Calculated properties

Q: What does r²SCAN+rVV10 with HSE06 band edges give for N_Se in Hg2P2Se6 in C2/c (site (0.13, 0.2, 0.61), multiplicity 8, Wyckoff letter f) (remark: further charges may be stable)?
A: The number of singly occupied orbitals in the 0 charge state is 1 and the number of singly occupied orbitals in the -1 charge state is 0.00.

Q: What does r²SCAN+rVV10 give for BaSr2Ni in Cmcm?
A: The V/N is 39.6 Å³ per atom.

Task: estimate the DFT (r2SCAN) result for the (001) surface of AgPdF5 in Immm (terminated by F over AgPdF3).
Answer: mean tensile surface stress (τ11 + τ22)/2 0.9 N/m

Task: estimate the r²SCAN+rVV10 result for V_Cd^{0} in ordered Cd0.5Zn0.5Te in R3m (Cd-rich).
Answer: ΔEf without atomic relaxation 2.94 eV and total moment difference (final − initial) 0.0 Bohr magnetons

Q: What does DFT (r2SCAN) give for Au and Sc on each other's sites in ScAu in Pm-3m (charge: 0)?
A: The energy cost of swapping two nearby atoms is 1.99 eV.

Q: What does r²SCAN with HSE06 band edges give for Si_Zn in Ag2ZnSiS4 in Pc (remark: further charges may be stable)?
A: The free-to-bound emission linewidth at 300 K (hole capture in charge state +1) is 0.52 eV.

Q: What does r²SCAN with HSE06 band edges give for As on Si's site in BaSi(PO4)2 in C2/m?
A: The (+1/0) donor level above the valence band is 3.57 eV, the (+1/0) donor level below the conduction band is 3.83 eV, the (0/−1) acceptor level above the valence band is 3.73 eV, the (0/−1) acceptor level below the conduction band is 3.66 eV, the (−1/−2) double acceptor level above the valence band is 6.07 eV and the (−1/−2) double acceptor level below the conduction band is 1.32 eV.

Task: estimate the r²SCAN with HSE06 band edges result for B_i in Ra2B5O9I in Pnn2.
Answer: number of singly occupied orbitals in the +3 charge state 0.00, number of singly occupied orbitals in the +2 charge state 1, number of singly occupied orbitals in the +1 charge state 0.00, number of singly occupied orbitals in the 0 charge state 1, number of singly occupied orbitals in the -1 charge state 2 and number of singly occupied orbitals in the -2 charge state 3